crystal; space group; case; functional; work function φ [eV]
monoclinic WNbS4; Cm, #8; 2D sheet, 2-layer-thick film; PBE+rVV10L; 6.0
trigonal CrHf2N3; P-3m1, #164; (10-10)-oriented surface, d_slab = 5.5 Å; RPBE; 3.0
Nb2CN; R-3m; (11-20) surface, 6.3 Å film; PBEsol; 3.7
cubic AgAl3; Pm-3m, #221; (111)-oriented surface, d_slab = 14.1 Å; RPBE+D3; 4.0